Calculated properties

SrRuPF (space group P4/nmm) by DFT (r2SCAN) -> density of states within about 0.2 eV of the Fermi level 0.258 states/eV per atom
K2Mo3As3 (space group P-6m2), neutral As-on-Mo antisite (site 1 of 2), 32-atom cell, from the pure elements by DFT (PBEsol) -> formation energy 1.16 eV